Calculated properties

ZrGe2O6 (space group C222, orthorhombic) (lattice fixed to that of TiGe2O6) was studied in HSEsol, where its calculated direct gap E_g,dir equals 5.969 eV.

1T-SnSe2 (space group P-3m1) (+4.5% shear strain between [1-100] and [11-20]) was studied in PBE+D3, where its strain energy per atom equals 6.276 meV per atom and its shearing stress (τ) equals 1.661 GPa.